First-principles data

Within PBEsol+SOC, MnSiO3 [R-3] ((0001) plane strained biaxially by +1.6%) is found to have a total magnetic moment per atom of 0.0 μB per atom.
MnRu4Ga3 [R-3m] was studied in DFT-r2SCAN (remark: not the ground state), where its total magnetic moment per atom equals 0.3 μB per atom.
FrRuCl6 [R-3] was studied in MS-PBEl (remark: not the ground state), where its total magnetic moment per atom equals 0.4 μB per atom.
Within DFT (LDA), V6AlGe [Pm-3] (remark: doubtful) is found to have a total magnetic moment per atom of 0.0 μB per atom.
Within DFT-r2SCAN, MnIrCoGe [F-43m] (at a pressure of 12 GPa) is found to have a total magnetic moment per atom of 1.3 μB per atom.
Cs2MoF5 [P4/mmm] was studied in DFT (LDA) (remark: not the ground state), where its total magnetic moment per atom equals 0.4 μB per atom.
Co2ZnSn [Fm-3m] (+2.4% biaxial strain in the (110) plane) was studied in DFT-HSE06, where its total magnetic moment per atom equals 0.9 μB per atom.
YMn2Si2 [I4/mmm] (on the lattice of ScMn2Si2) was studied in DFT-PBEsol, where its total magnetic moment per atom equals 0.6 μB per atom.
NiRe2O8 [P-3m1] ((0001) plane strained biaxially by +2%) was studied in DFT-HSE06, where its total magnetic moment per atom equals 0.2 μB per atom.
Mn2FeSi3 [Cmmm] was studied in HSE12, where its total magnetic moment per atom equals 1.2 μB per atom.
MnFe2Co3 [P4/mmm] was studied in PBEsol+SOC, where its total magnetic moment per atom equals 2.3 μB per atom.
HfCo2Ag [P4/mmm] (on the lattice of HfCo2Cu) was studied in BLYP, where its total magnetic moment per atom equals 0.2 μB per atom.